[HSE] NbBr3F6 [P-1]: calculated bandgap energy = 3.0 eV